{"formula": "4H-silicon carbide", "case": "substitutional Na impurity at the C site, 4H, h-site C, charge +2, 1 unpaired electron, Na relaxed away from the site, interstitial-plus-vacancy-like", "xc": "r2SCAN", "interatomic distance between Na and the 3rd through 4th nearest of the carbon atoms neighboring it or its unrelaxed position [angstrom]": 2.42, "Na–C stretching force constant for the 3rd to 4th nearest C among the neighbors of Na and of its initial site [eV/Å²]": 1.5, "4th shortest Na···Si contact distance among Si atoms adjacent to Na or to its initial position [angstrom]": 3.04, "Na–Si stretching force constant for the 4th nearest Si among the neighbors of Na and of its initial site [eV/Å²]": 1.1}